DFT results

Compound  Symmetry  Method  Result
MgHfPdAg  F-43m  r²SCAN  Hf 5d orbital occupancy per atom 3.2; mean energy of the filled hafnium 5d states measured from the Fermi level -2.33 eV; Pd 4d orbital occupancy per atom 9.3; mean energy of the filled palladium 4d states measured from the Fermi level -3.53 eV; Ag 4d orbital occupancy per atom 9.7; mean energy of the filled silver 4d states measured from the Fermi level -5.72 eV
Li<sub>4</sub>Ni<sub>3</sub>Fe<sub>3</sub>Sn<sub>2</sub>O<sub>16</sub>  Cm  r2SCAN+U  Ni 3d orbital occupancy per atom 8.0; nickel 3d band centre (filled states only, valence band top at zero) -4.03 eV; Fe 3d orbital occupancy per atom 5.6; iron 3d band centre (filled states only, valence band top at zero) -6.13 eV; Sn 5s orbital occupancy per atom 0.6; tin 5s band centre (filled states only, valence band top at zero) -7.09 eV
Fe2Ni2Ga  R-3m  r²SCAN  Fe 3d orbital occupancy per atom 6.7; mean energy of the filled iron 3d states measured from the Fermi level -2.99 eV; Ni 3d orbital occupancy per atom 8.8; mean energy of the filled nickel 3d states measured from the Fermi level -2.45 eV; Ga 4s orbital occupancy per atom 1.3; mean energy of the filled gallium 4s states measured from the Fermi level -7.89 eV
Al4AuIrY2  #38  r²SCAN  Al 3p orbital occupancy per atom 2.3; mean energy of the filled aluminum 3p states measured from the Fermi level -3.06 eV
BaPt<sub>4</sub>Si<sub>4</sub>  I4/m  r²SCAN  Ba 5p orbital occupancy per atom 6.0; mean energy of the filled barium 5p states measured from the Fermi level -14.13 eV; Pt 5d orbital occupancy per atom 9.0; mean energy of the filled platinum 5d states measured from the Fermi level -4.65 eV; Si 3p orbital occupancy per atom 2.9; mean energy of the filled silicon 3p states measured from the Fermi level -4.94 eV
SbSe2  Cm  r2SCAN+rVV10  Sb 5s orbital occupancy per atom 1.9; antimony 5s band centre (filled states only, valence band top at zero) -8.58 eV; Sb 5p orbital occupancy per atom 2.5; Se 4p orbital occupancy per atom 4.3; selenium 4p band centre (filled states only, valence band top at zero) -2.90 eV
Hf<sub>5</sub>Co<sub>6</sub>Zn  Immm  r²SCAN  Hf 5d orbital occupancy per atom 3.2; mean energy of the filled hafnium 5d states measured from the Fermi level -2.61 eV; Co 3d orbital occupancy per atom 7.8; mean energy of the filled cobalt 3d states measured from the Fermi level -2.20 eV; Zn 3d orbital occupancy per atom 9.9; mean energy of the filled zinc 3d states measured from the Fermi level -7.01 eV
olivine-type NaErGeO<sub>4</sub>  -  r²SCAN  Er 5d orbital occupancy per atom 1.2; erbium 5d band centre (filled states only, valence band top at zero) -2.30 eV; Ge 4s orbital occupancy per atom 0.5; germanium 4s band centre (filled states only, valence band top at zero) -6.12 eV; Ge 4p orbital occupancy per atom 1.0; germanium 4p band centre (filled states only, valence band top at zero) -3.33 eV
Ti<sub>8</sub>VGe<sub>2</sub>  C2/m  r²SCAN  Ti 3d orbital occupancy per atom 2.9; mean energy of the filled titanium 3d states measured from the Fermi level -1.33 eV; V 3d orbital occupancy per atom 3.9; mean energy of the filled vanadium 3d states measured from the Fermi level -1.38 eV; Ge 4s orbital occupancy per atom 1.4; mean energy of the filled germanium 4s states measured from the Fermi level -9.15 eV
Hf<sub>2</sub>ZrIrAg<sub>2</sub>Al<sub>3</sub>  Amm2  r²SCAN  Ag 4d orbital occupancy per atom 9.6; mean energy of the filled silver 4d states measured from the Fermi level -5.79 eV; Al 3p orbital occupancy per atom 2.5; mean energy of the filled aluminum 3p states measured from the Fermi level -3.19 eV
LiTl(CO<sub>3</sub>)<sub>2</sub>  R-3  r²SCAN  O 2p orbital occupancy per atom 4.7; oxygen 2p band centre (filled states only, valence band top at zero) -3.27 eV
Rb2CrBrCl3  Aea2  r2SCAN+U+rVV10  Rb 4p orbital occupancy per atom 6.0; rubidium 4p band centre (filled states only, valence band top at zero) -10.99 eV; Cr 3d orbital occupancy per atom 4.6; chromium 3d band centre (filled states only, valence band top at zero) -2.15 eV; Br 4p orbital occupancy per atom 5.7; bromine 4p band centre (filled states only, valence band top at zero) -3.02 eV
CaInBr3  Cmcm  r2SCAN+rVV10  In 5s orbital occupancy per atom 1.9; indium 5s band centre (filled states only, valence band top at zero) -2.18 eV; In 5p orbital occupancy per atom 0.8; Br 4p orbital occupancy per atom 5.6; bromine 4p band centre (filled states only, valence band top at zero) -2.27 eV
CsMoBr6  C2/c  r2SCAN+U+rVV10  Cs 5p orbital occupancy per atom 6.0; cesium 5p band centre (filled states only, valence band top at zero) -6.71 eV; Mo 4d orbital occupancy per atom 4.6; Br 4p orbital occupancy per atom 5.3; bromine 4p band centre (filled states only, valence band top at zero) -1.77 eV
Sc<sub>3</sub>Mg<sub>13</sub>  Amm2  r²SCAN  Sc 3d orbital occupancy per atom 2.2; mean energy of the filled scandium 3d states measured from the Fermi level -0.94 eV
CuInGa  F-43m  r²SCAN  Ga 4s orbital occupancy per atom 1.2; mean energy of the filled gallium 4s states measured from the Fermi level -6.16 eV; Ga 4p orbital occupancy per atom 2.2; mean energy of the filled gallium 4p states measured from the Fermi level -3.41 eV
InAs  P42/mnm  r2SCAN+rVV10  In 5s orbital occupancy per atom 1.1; indium 5s band centre (filled states only, valence band top at zero) -5.76 eV; In 5p orbital occupancy per atom 1.6; As 4s orbital occupancy per atom 1.5; arsenic 4s band centre (filled states only, valence band top at zero) -10.55 eV; As 4p orbital occupancy per atom 3.8
SnHfK2Te4  #10  r2SCAN+rVV10  K 3p orbital occupancy per atom 6.0; potassium 3p band centre (filled states only, valence band top at zero) -14.97 eV; Hf 5d orbital occupancy per atom 2.7; Sn 5s orbital occupancy per atom 1.9; tin 5s band centre (filled states only, valence band top at zero) -6.05 eV; Sn 5p orbital occupancy per atom 1.9
Ta3Nb3Ir2  Pmm2  r²SCAN  Ta 5d orbital occupancy per atom 4.0; mean energy of the filled tantalum 5d states measured from the Fermi level -2.56 eV; Nb 4d orbital occupancy per atom 4.2; mean energy of the filled niobium 4d states measured from the Fermi level -2.54 eV; Ir 5d orbital occupancy per atom 7.8; mean energy of the filled iridium 5d states measured from the Fermi level -3.68 eV
Ni<sub>12</sub>RhGe<sub>3</sub>  P4/mmm  r²SCAN  Ge 4p orbital occupancy per atom 3.1; mean energy of the filled germanium 4p states measured from the Fermi level -4.99 eV
Sc<sub>3</sub>RhGa<sub>5</sub>  P-62m  r²SCAN  Sc 3d orbital occupancy per atom 1.8; mean energy of the filled scandium 3d states measured from the Fermi level -1.79 eV; Rh 4d orbital occupancy per atom 8.4; mean energy of the filled rhodium 4d states measured from the Fermi level -2.56 eV; Ga 4s orbital occupancy per atom 1.0; mean energy of the filled gallium 4s states measured from the Fermi level -6.88 eV
V<sub>3</sub>Rh<sub>4</sub>Ga  P2<sub>1</sub>  r²SCAN  V 3d orbital occupancy per atom 3.8; mean energy of the filled vanadium 3d states measured from the Fermi level -2.39 eV; Rh 4d orbital occupancy per atom 8.3; mean energy of the filled rhodium 4d states measured from the Fermi level -3.36 eV; Ga 4s orbital occupancy per atom 1.2; mean energy of the filled gallium 4s states measured from the Fermi level -7.73 eV
Ga<sub>2</sub>Al<sub>2</sub>As<sub>2</sub>O<sub>9</sub>  Pbam  r²SCAN  Ga 4s orbital occupancy per atom 0.5; gallium 4s band centre (filled states only, valence band top at zero) -6.20 eV; Ga 4p orbital occupancy per atom 0.8; gallium 4p band centre (filled states only, valence band top at zero) -3.76 eV; Al 3p orbital occupancy per atom 0.7; aluminum 3p band centre (filled states only, valence band top at zero) -4.35 eV
Na2Cu2PuSe4  C2/m  r²SCAN  Cu 3d orbital occupancy per atom 9.7; mean energy of the filled copper 3d states measured from the Fermi level -2.27 eV; Pu 6d orbital occupancy per atom 2.5; Pu 5f orbital occupancy per atom 5.2; mean energy of the filled plutonium 5f states measured from the Fermi level -1.53 eV; Se 4p orbital occupancy per atom 4.7
Lu2Pd2Pb  P4/mbm  r²SCAN  Lu 5d orbital occupancy per atom 2.0; mean energy of the filled lutetium 5d states measured from the Fermi level -2.72 eV; Lu 4f orbital occupancy per atom 14; mean energy of the filled lutetium 4f states measured from the Fermi level -5.22 eV; Pd 4d orbital occupancy per atom 9.3; mean energy of the filled palladium 4d states measured from the Fermi level -3.49 eV
CsSmMo2O8  P-3m1  r²SCAN  O 2p orbital occupancy per atom 4.8; oxygen 2p band centre (filled states only, valence band top at zero) -1.42 eV
VMnGa2  P4/mmm  r²SCAN  V 3d orbital occupancy per atom 4.0; mean energy of the filled vanadium 3d states measured from the Fermi level -1.72 eV; Mn 3d orbital occupancy per atom 5.7; mean energy of the filled manganese 3d states measured from the Fermi level -2.46 eV; Ga 4s orbital occupancy per atom 1.1; mean energy of the filled gallium 4s states measured from the Fermi level -7.44 eV
Cs2Sc2ZrTe6  C2/m  r2SCAN+rVV10  Cs 5p orbital occupancy per atom 6.0; cesium 5p band centre (filled states only, valence band top at zero) -9.32 eV; Sc 3d orbital occupancy per atom 1.7; Zr 4d orbital occupancy per atom 2.7; Te 5s orbital occupancy per atom 1.8; tellurium 5s band centre (filled states only, valence band top at zero) -10.82 eV
Gd2Mn2O7  Fd-3m  r2SCAN+U  Gd 5d orbital occupancy per atom 1.1; gadolinium 5d band centre (filled states only, valence band top at zero) -3.00 eV; Gd 4f orbital occupancy per atom 7.1; gadolinium 4f band centre (filled states only, valence band top at zero) -2.22 eV; Mn 3d orbital occupancy per atom 4.8; manganese 3d band centre (filled states only, valence band top at zero) -3.72 eV
SrYAuS3  Cmcm  r²SCAN  Y 4d orbital occupancy per atom 1.9; Au 5d orbital occupancy per atom 9.6; gold 5d band centre (filled states only, valence band top at zero) -3.84 eV; S 3p orbital occupancy per atom 4.9; sulfur 3p band centre (filled states only, valence band top at zero) -2.67 eV
La<sub>2</sub>Pd<sub>4</sub>PtSn<sub>3</sub>  P-4m2  r²SCAN  La 5d orbital occupancy per atom 2.0; mean energy of the filled lanthanum 5d states measured from the Fermi level -2.43 eV; La 4f orbital occupancy per atom 0.2; mean energy of the filled lanthanum 4f states measured from the Fermi level -1.81 eV; Pd 4d orbital occupancy per atom 9.3; mean energy of the filled palladium 4d states measured from the Fermi level -3.29 eV
Ca<sub>2</sub>Ni<sub>4</sub>Ge<sub>3</sub>As  P4mm  r²SCAN  Ni 3d orbital occupancy per atom 8.9; mean energy of the filled nickel 3d states measured from the Fermi level -2.08 eV; Ge 4s orbital occupancy per atom 1.5; mean energy of the filled germanium 4s states measured from the Fermi level -9.14 eV; Ge 4p orbital occupancy per atom 3.3; mean energy of the filled germanium 4p states measured from the Fermi level -3.41 eV